r²SCAN run on bct protactinium finished: states at the Fermi level = 2.16 per eV per atom
r²SCAN run on Ca2MgRu2 [Immm] finished: mean interband ε2 from 800 to 2500 nm = 9.4
r²SCAN+U run on GaVF4 [C2/c] finished: electron density of states mass = 13 m_e, effective density of conduction states at 300 K = 1.2e+21 per cm³, distance to the next conduction band of its spin = 0.00 eV, distance to the conduction bottom of the other spin = 1.31 eV, hole mass = 5.8 m_e, hole density of states mass = 5.4 m_e
r²SCAN run on Al₃CoPd₂ [P4/mmm, tetragonal] finished: electrons per atom (filled shells, Co 3d) = 8.0, band centre from the Fermi level (filled shells, Co 3d) = -2.01 eV, electrons per atom (filled shells, Pd 4d) = 9.4, band centre from the Fermi level (filled shells, Pd 4d) = -4.28 eV, electrons per atom (filled shells, Al 3p) = 2.2, band centre from the Fermi level (filled shells, Al 3p) = -4.38 eV